DFT results

We ran r2SCAN-D4/SMD//B3LYP-D4 with no outer waters on the aqueous equilibrium [V(H2O)6]³⁺ + C2H4O7P2⁴⁻ ⇌ [V(C2H5O7P2)(OH)(H2O)3]⁻ + 2 H2O (ligand, in any protonation state: 1-hydroxyethane-1,1-diphosphonate) (remark: the same calculation in ωB97M-V/SMD missed its lab check; the method's mean absolute error on like measurements is 10.1 log units) and found that its log K for binding at 25 °C is 54.7.
We ran r2SCAN-D4/SMD//B3LYP-D4 with no outer waters on the reaction [Co(H2O)6]²⁺ + C7H3NO4²⁻ ⇌ [Co(C7H3NO4)(H2O)3] + 3 H2O in aqueous solution (ligand, in any protonation state: dipicolinate) (remark: the same calculation in ωB97M-V/SMD missed its lab check; the method's mean absolute error on like measurements is 10.1 log units) and found that its log K for binding at 25 °C is 20.6.
We ran ωB97M-V/SMD//B3LYP-D4 with no outer waters on the aqueous equilibrium [Co(H2O)6]²⁺ + C6H6NO6³⁻ ⇌ [Co(C6H6NO6)(H2O)2]⁻ + 4 H2O (ligand, in any protonation state: nitrilotriacetate) (remark: this method missed its lab check; the method's mean absolute error on like measurements is 9.3 log units) and found that its log K for binding at 25 °C is 30.9 and its standard molar Gibbs energy of reaction at 25 °C is -176.6 kJ mol⁻¹.
We ran r2SCAN-D4/SMD//B3LYP-D4 with no outer waters on the aqueous complexation reaction [V(H2O)6]³⁺ + NO3⁻ = [V(NO3)(H2O)5]²⁺ + H2O (ligand, in any protonation state: nitrate) (remark: the same calculation in ωB97M-V/SMD missed its lab check; the method's mean absolute error on like measurements is 10.1 log units) and found that its log K for binding at 25 °C is 7.5.
We ran r2SCAN-D4/SMD//B3LYP-D4 with no outer waters on the aqueous equilibrium [Sn(C3H4N2)(H2O)3]²⁺ + C3H4N2 ⇌ [Sn(C3H4N2)2(H2O)3]²⁺ (ligand, in any protonation state: pyrazole) (remark: the same calculation in ωB97M-V/SMD missed its lab check; the method's mean absolute error on like measurements is 10.1 log units) and found that its log K for binding at 25 °C is 0.2.
We ran PBE0-D3(BJ)/SMD//B3LYP-D4 with no outer waters on the aqueous complex-formation reaction Cu(H2O)4⁺ + C6H8N3O2⁻ = Cu(C6H8N3O2)(H2O)⁰ + 3 H2O (ligand, in any protonation state: L-histidinate) (remark: the same calculation in ωB97M-V/SMD missed its lab check; the method's mean absolute error on like measurements is 10.0 log units) and found that its log K for binding at 25 °C is 15.6.
We ran ωB97M-V/C-PCM//B3LYP-D4 with no outer waters on the reaction [Au(CH2N5)(H2O)] + CH2N5⁻ ⇌ [Au(CH2N5)2]⁻ + H2O in aqueous solution (ligand, in any protonation state: 5-aminotetrazolate) (remark: the same calculation in ωB97M-V/SMD missed its lab check) and found that its log K for binding at 25 °C is 13.7.
When the aqueous equilibrium [Ce(H2O)9]⁴⁺ + Br⁻ ⇌ [CeBr(H2O)8]³⁺ + H2O is calculated with r2SCAN-D4/SMD//B3LYP-D4 with 12 explicit outer waters (remark: the same calculation in ωB97M-V/SMD missed its lab check; the method's mean absolute error on like measurements is 2.9 log units), the log K for binding at 25 °C is -2.3.
When the aqueous equilibrium [Ce(H2O)8]³⁺ + NO3⁻ ⇌ [Ce(NO3)(H2O)7]²⁺ + H2O (ligand, in any protonation state: nitrate) is calculated with PBE0-D3(BJ)/SMD//B3LYP-D4 with 12 explicit outer waters (remark: the same calculation in ωB97M-V/SMD missed its lab check; the method's mean absolute error on like measurements is 3.3 log units), the log K for binding at 25 °C is 3.8.
We ran ωB97M-V/SMD//B3LYP-D4 with 12 explicit outer waters on the aqueous complexation reaction [Ce(H2O)8]³⁺ + C5H8NO2⁻ = [Ce(C5H8NO2)(H2O)7]²⁺ + H2O (ligand, in any protonation state: L-prolinate) (remark: this method missed its lab check; the method's mean absolute error on like measurements is 2.5 log units) and found that its log K for binding at 25 °C is 4.9 and its standard molar Gibbs energy of reaction at 25 °C is -28.2 kJ mol⁻¹.
When the aqueous equilibrium [La(H2O)9]³⁺ + Br⁻ ⇌ [LaBr(H2O)7]²⁺ + 2 H2O is calculated with PBE0-D3(BJ)/SMD//B3LYP-D4 with 12 explicit outer waters (remark: the same calculation in ωB97M-V/SMD missed its lab check; the method's mean absolute error on like measurements is 3.3 log units; a species often fell apart among outer waters), the log K for binding at 25 °C is -2.2.
We ran ωB97M-V/SMD//B3LYP-D4 with no outer waters on the aqueous complexation reaction [Co(H2O)6]³⁺ + C5H7O2⁻ = [Co(C5H7O2)(H2O)4]²⁺ + 2 H2O (ligand, in any protonation state: acetylacetonate) (remark: this method missed its lab check; the method's mean absolute error on like measurements is 9.3 log units) and found that its log K for binding at 25 °C is 31.1 and its standard molar Gibbs energy of reaction at 25 °C is -177.7 kJ mol⁻¹.